Task: estimate the r²SCAN+rVV10 result for the (001) surface of alpha-SnO [P4/nmm].
Answer: surface energy 0.3 J/m²

Q: What does DFT-r2SCAN give for Ti₆BeBi₂ [P6̄2m, hexagonal]?
A: The shear modulus is 60 GPa and the Young's modulus is 150 GPa.

Q: What does r²SCAN+U give for Ca₈Zn₃CoSi₈O₂₈ [P4̄, tetragonal]?
A: The shear modulus is 38 GPa and the Young's modulus is 101 GPa.

Task: estimate the DFT-r2SCAN result for V₅Te₄ [C2/m, monoclinic].
Answer: volume 22 Å³ per atom

Task: estimate the DFT-r2SCAN result for Zr4Ti3 [P63/m].
Answer: volume 21 Å³ per atom

Q: What does r²SCAN+rVV10 give for Rb2Na4Co2O5 [P42/mnm]?
A: The shear modulus is 17 GPa and the Young's modulus is 46 GPa.

Q: What does DFT-r2SCAN give for SnF3 [Fm-3m]?
A: The energy of formation is -2.6 eV per atom.

Task: estimate the DFT-r2SCAN result for Lu2Sn2O7 [Fd-3m].
Answer: shear modulus 105 GPa and Young's modulus 267 GPa

Task: estimate the derived from r²SCAN and from the RPA on the volume (on r²SCAN's orbitals) result for In3Te2 [R-3m].
Answer: shrinkage by the RPA 1.6 %

Q: What does PBEsol+DMFT at 600 K, paramagnetic give for tetragonal spinel CoMn₂O₄?
A: The largest instantaneous local moment along one axis by DMFT is 3.98 μB, the paramagnet's largest lasting local moment along one axis by DMFT is 3.90 μB and the gap of the paramagnet by DMFT is 1.93 eV.

Task: estimate the CAM-B3LYP result for rock-salt LiBr [Fm-3m].
Answer: theoretical band gap by CAM-B3LYP 9.29 eV
Experiment gives it a band gap of 7.6 eV (NaCl structure).

Task: estimate the DFT-r2SCAN result for the (0001) face of MnCo₂Al₄ [R3̄m, rhombohedral].
Answer: work function 4.1 eV

Task: estimate the PBEsol+DMFT at 600 K with a fixed double counting, paramagnetic result for Nb₄FeP [P4/nbm, tetragonal] (double counting: fixed, bands: pbesol, kelvin: 600).
Answer: paramagnet's gap by DMFT 0.0 eV, mass enhancement by DMFT 1.19, electronic heat capacity coefficient γ by DMFT, per formula unit 10.9 mJ/(mol K²), paramagnet's largest lasting local moment along one axis by DMFT 0.27 μB and largest instantaneous local moment along one axis by DMFT 1.82 μB

Task: estimate the DFT-r2SCAN result for the (100) face of Zn₂Ge₂AsP₃ [C2, monoclinic].
Answer: surface energy 0.9 J/m²

Q: What does r²SCAN+rVV10 give for AlAsO₄ [I4̄, tetragonal]?
A: The density is 2.92 g/cm³, the energy above competing phases is 62 meV/atom and the cohesive energy is 5.21 eV/atom.
In experiments on AlAsO4 (trigonal, P3121), the density is 3.25 g/cm³ (298 K).

Task: estimate the DFT-r2SCAN result for the (010) surface of NbGaGe [Fdd2].
Answer: surface energy 1.8 J/m²